compound & system & method & remark & result \\
\hline
a-In-Ga-O (cation ratio In:Ga = 2:1) & In atom (bonded to 6 O; 2.38 Å from the defect) at interstitial H (charge -1; as a hydroxyl; nearest metals In at 2.1 Å, In at 2.4 Å, In at 2.4 Å, In at 2.7 Å and In at 2.8 Å) & LAK on r2SCAN geometries & such values missed their lab check, which had only other elements; a learned potential made the glass; the structure isn't a minimum in HSE06; it may ionize in a larger cell; metals trap two of the electrons, and in HSE06 such forms are almost never as stable as charge +1; the sign means little, as η is near 1 & quadrupole coupling C_Q of ¹¹⁵In 154 MHz \\
dimerized Si(100) (2×1) with a single H chemisorbed on every dimer atom & one impact of a neutral 50 eV Ar atom, incident at 75° from the normal, on a line that passes 1.98 Å from H 1.4 Å above the top and 1.01 Å from H 1.4 Å above the top, slab at 0 K, at the moment of the greatest force on the projectile & RPBE on r2SCAN geometries & not checked against measurements; one trajectory, not a mean & potential energy (relative to the slab at rest and the projectile far away) 2.65 eV \\
B diffusion along the coincidence interface of W(110) with N-terminated TiN(111) & matched at 14:13 surface cells, rotated by 0.8°, TiN strained by 0.8% and -2.2% & GGA-PBEsol & the same calculation in r2SCAN missed its lab check; an idealized interface & activation energy including any defect formation (along [-111]) 2.73 eV; activation energy including any defect formation (along [1-12]) 2.73 eV; activation energy in the easiest direction minus the bulk's 1.13 eV; activation energy in the easiest direction minus the bulk's, plus the segregation energy -0.80 eV \\
aqueous conversion of [NbO(C2H3O2)(C2H4O2)(OH)2(H2O)] (distorted octahedral, singlet, ligand bound by 2 carboxyl O, protonated at carboxyl O) to [Nb(C2H3O2)2(OH)3] (pentagonal bipyramidal, singlet, ligand bound by 4 carboxyl O) & balanced by liquid water; ligand, in any protonation state: acetate & LC-ωPBE-D3(BJ)/SMD//B3LYP-D4 with no outer waters & not checked against measurements & standard Gibbs energy change at 25 °C 2.1 kJ/mol \\